DFT results

At the DFT-PBE level, the (1 1 0) surface plane of RuFe (space group Pm-3m) (t_film = 10.5 Å) shows a surface energy of 2.33 J m⁻².
According to DFT (LDA), a sheet of TaWS2Te2 (space group Cm) (1 layer) has an average DOS within approximately ±0.2 eV of the Fermi level of 0.680 states/eV per atom.
According to MS2, gallium-I has an average DOS within approximately ±0.4 eV of the Fermi level of 0.249 states/eV per atom.
At the PET-OMat-S (machine-learned potential) level, Ta2PdSe6 (space group C2/m) (remark: doubtful: it includes the strain energy of another functional's geometry) shows a ΔH_f of -0.68 eV atom⁻¹.
At the HSEsol level, a two-dimensional structure of SnGeSb4Te8 (space group C2/m) (number of layers: 2) shows a calculated energy band gap of 0.56 eV.
According to r²SCAN+rVV10, BiVO4 (space group P4/nbm) has a ΔH_f of -2.12 eV atom⁻¹.
According to DFT (LDA), Mo4S3Se2Te3 (space group P3m1) has a calculated E_gap (HOMO-LUMO) of 0.000 eV.
According to PBE+D3(BJ), Bi substituting for Te (next to 3 V) in WVS2Te2 (space group P3m1) (1 in 8) has an average DOS within approximately ±0.4 eV of the Fermi level of 0.369 states/eV per atom, an electron spin polarization in an energy window around E_F of -18.98 %, a net spin magnetisation per cell of 3.793 μ_B and a maximum local spin moment of 0.926 μ_B.
At the DFT-PBEsol level, InAl2P2As (space group P3m1) shows a volume per atom of 22.8 Å³/atom.
At the r²SCAN+D3(BJ) level, a two-dimensional structure of gallium telluride (GaTe) (space group R3m) (number of layers: 3) (remark: doubtful) shows a conduction band minimum below the vacuum level of 4.08 eV.
According to SevenNet-0 (machine-learned potential), Mn3CoPt2Ni2 (space group C2/m) (remark: doubtful: it relaxed to a cell whose proportions differ from the given one's by over 8%) has a VRH shear modulus G of 55.82 GPa, a Young's modulus E in the Hill approximation of 147.8 GPa, a maximum zone-centre vibrational frequency of the computational cell of 268.4 cm⁻¹ and a mixing enthalpy with respect to Cmmm Co2PtNi and Cmmm Mn2PtNi of 27.26 meV atom⁻¹.
According to DFT-PBE, a neutral V_Al center in ordered Al0.75In0.25 (space group R-3m) (36-atom supercell at -1.5% (111) epitaxial strain) has an average nearest-neighbor outward relaxation at the defect site of -0.052 Å and a max. displacement of host atoms of 0.288 Å.
At the r²SCAN+D3(BJ) level, a neutral Si_Ge center (site 2 of 4) in Ge2SiN4 (space group Pm) (relative to the pure elements, supercell of 28 atoms) (remark: doubtful: it includes the strain energy of another functional's geometry) shows a defect formation enthalpy ΔH_f of -2.92 eV.
At the DFT (LDA) level, a (100)-cut slab of Ga2Al2P3Cl3 (thickness t ≈ 10 Å (ordered-cell indices)) shows a calculated energy band gap of 1.20 eV.
At the DFT-PBE level, an Ag_Cd center in ordered Cd0.5Zn0.5Te (space group P-4m2) (25% Ag substitution) shows a calculated largest eigenvalue gap in the neighborhood of the Fermi level of 0.950 eV and a calculated E_gap (HOMO-LUMO) of 0.000 eV.
At the DFT-PBE level, the (010) surface of Ga4PAs2Sb (space group Cm) (8.2 Å film) shows an average nearest-neighbor distance of 2.446 Å, a separation of the film's two opposite outermost atomic planes of 7.184 Å and a separation of the closest pair of atoms of 2.354 Å.
According to DFT-PBE, MgCdZnO3 (space group P3m1) has a calculated min. direct gap of 0.998 eV.
According to DFT (r2SCAN), GaAl4As3Sb2 (space group R3m) has a ΔH_f of -0.40 eV atom⁻¹.
At the MS2 level, an As_S center (site 1 of 3) in CdBe3S3Se (space group P3m1) (1 out of 12) (remark: doubtful: it includes the strain energy of another functional's geometry) shows a ΔE_sub of 2.34 eV.
According to PBEsol+D3, BeCd4Se2Te3 (space group Cm) has an electron band mass of 0.07 m_0.
At the DFT (r2SCAN) level, a neutral Al_Ga center in ordered Ga0.5Al0.5P (space group P-4m2) (relative to the pure elements, supercell of 32 atoms) (remark: doubtful: it includes the strain energy of another functional's geometry) shows a defect formation enthalpy ΔH_f of -0.47 eV.
Experiment gives undoped Al2S3 (α, P61) a band gap of 4.1 eV (300 K). At the DFT-PBE level, a neutral Al vacancy (5-fold site) in alpha-Al2S3 (space group P61) (30-atom cell) shows a calculated largest eigenvalue gap in the neighborhood of the Fermi level of 1.404 eV and a calculated E_gap (HOMO-LUMO) of 0.391 eV.
According to PET-OMat-S (machine-learned potential), the (100) surface of PdNiGeSi (space group Pmn21) (10.0 Å film) has a surface energy of 1.19 J m⁻².
At the DFT-PBEsol level, a Ge_Sb center (next to 2 Ga and 2 In) in InGa2AlSb4 (space group Pmm2) (6.25% Ge substitution) shows a calculated E_gap (HOMO-LUMO) of 0.000 eV.